At the PET-OMAD-S (machine-learned potential) level, BaGa2Te4 in P4/nbm shows a formation energy per atom of -0.76 eV atom⁻¹.
According to DFT (PBEsol), Ga2AlP2N in Cm has a volume of 16.7 A^3/atom.
At the DFT (r2SCAN) level, GaAlB2N4 in Amm2 (-1.5% (001) biaxial strain) shows a theoretical band gap of 3.50 eV.
At the DFT (r2SCAN) level, SC16 GaAs in Pa-3 shows a lowest zone-center optical phonon frequency (negative if imaginary) of 71.45 1/cm.
At the DFT (PBEsol) level, MoRh in P4/mmm shows a longitudinal wave speed c_L in a polycrystal of 6.653 km s⁻¹, an isotropic aggregate V_S of 3.720 km s⁻¹ and a Debye temperature from elastic constants of 508.4 K.
At the DFT (r2SCAN) level, Lu3AgGa2 in P4/mmm shows a crystallographic density D_x of 10.02 g/cc, an average nearest-neighbour interatomic distance of 3.015 Å, an a-axis length of 3.485 Å, a unit-cell edge length c of 10.54 Å and a Lu-site bond distance averaged over the first neighbor shell of 3.185 Å.
According to DFT (PBEsol), chalcopyrite CuBSe2 ((100)-plane biaxial strain: -4.5%, cell clamped out of plane) has a ΔE vs. the undeformed cell of 52.40 meV per atom and a mean biaxial stress (tension positive) of -12.44 GPa.
According to GW (G0W0@r²SCAN), K2ZnPbO4 in P2/m has a theoretical band gap of 2.65 eV.
At the DFT (PBEsol) level, Ge3Si2 in R-3m (+4.5% (0001) biaxial strain) shows a lowest zone-center optical phonon frequency (negative if imaginary) of 50.44 1/cm.
At the DFT (PBEsol) level, GeSiO4 in Cmmm (remark: without LO-TO splitting) shows an ω_max(Γ) of 872 1/cm.
According to r²SCAN+SOC, SrPtZn2Ga in Imm2 has a formation energy per atom of -0.57 eV atom⁻¹.
According to DFT (r2SCAN), AgZnVSO3 in P1 has a static k value of 8.8.
At the DFT (r2SCAN) level, V4SiC2S in P-6m2 (keeping the Ti4SiC2S lattice) shows an average nearest-neighbour interatomic distance of 2.230 Å and a mean distance d_avg of the 3 nearest atoms from the V site of 2.092 Å.
At the DFT (PBEsol) level, TiBC in P63/mmc shows a volume of 7.9 A^3/atom.
At the DFT-LDA level, BaCaOTe in P63mc shows a formation energy per atom of -2.25 eV atom⁻¹.
At the DFT (PBEsol) level, CsRb2KH4 in P4/mmm shows an electron effective mass of 0.51 m₀.
At the rVV10 level, OsTlOCl4 in C2/m (+3% (100) biaxial strain) shows a lowest zone-center optical phonon frequency (negative if imaginary) of 31.96 1/cm.
At the hybrid DFT (HSE06) level, InAl2GaBAs5 in Cm shows a crystallographic density D_x of 4.759 g/cc, an average nearest-neighbour interatomic distance of 2.327 Å, an a-axis length of 20.66 Å, a lattice parameter b of 3.919 Å, a unit-cell edge length c of 5.583 Å and a conventional unit-cell parameter β of 105.6 °.
According to DFT (r2SCAN), TaNbSi2C4 in P3m1 (-4.5% (10-10) biaxial strain) has a unit-cell edge length c of 10.57 Å, a crystallographic density D_x of 6.803 g/cc, an average nearest-neighbour interatomic distance of 1.902 Å, a shortest bond length from Si to its first coordination sphere of 1.853 Å, a distance from silicon to the furthest atom in its first coordination sphere of 1.949 Å and a lattice strain perpendicular to the (10-10) planes of 2.895 %.
According to PBEsol+D3(BJ), RbKCaH4 in I4mm has an elastic tensor component C13 of 9.06 GPa, an elastic tensor component C33 of 45.86 GPa, an elastic tensor component C44 of 11.14 GPa, a Poisson's ratio (Voigt–Reuss–Hill average) of 0.223, a longitudinal wave speed c_L in a polycrystal of 4.429 km s⁻¹ and an isotropic aggregate V_S of 2.645 km s⁻¹.
At the DFT (PBEsol) level, Cd2HgZnTe4 in Cm shows a volume of 32.6 A^3/atom.
According to optPBE-vdW, Ga2Te3 in I41md (+0.75% (001) biaxial strain) has a volume of 37.0 A^3/atom.
According to PBEsol+DMFT, FePtNi in I4mm has a theoretical band gap of 0.00 eV.
According to DFT (r2SCAN), LaYCo in Immm (P = 6 GPa) has a distance from cobalt to the furthest atom in its first coordination sphere of 2.782 Å and a volume change of -10.88 %.